TiCoNiCu (space group Pmmm) | GGA-PBEsol (remark: without LO-TO splitting) | highest optical phonon frequency at Γ 290 cm-1
TiV2N (space group P4/nmm), constrained to the ZrV2N lattice | GGA-PBEsol | calculated energy gap 0.00 eV
Pb4PBiS (space group I4mm), pressure: 1 GPa | GGA-PBEsol (remark: doubtful) | D(E) averaged from about 0.2 eV below to about 0.2 eV above EF 0.249 states/eV per atom
Cd2Zn2Se3Te (space group C2), (001) in-plane biaxial strain of +1%, no out-of-plane cell relaxation | mBEEF | harmonic mean of the directional hole effective masses 0.267 m₀